Crystal & Symmetry & System & Theory & Result \\
\hline
NiO₈P₂SrZn & P1̄ & absolute temperature 300 K & r²SCAN+U & grain-interior phonon thermal conductivity parallel to a at 100 nm grain size 2.5 W/mK; b-axis lattice thermal conductivity of a single 100 nm grain 1.8 W/mK; phonon thermal conductivity in the c direction inside one 100 nm grain 1.9 W/mK \\
BaF₄Fe & Cmc2₁ & - & PBEsol+U & low-frequency dielectric constant 11.7 \\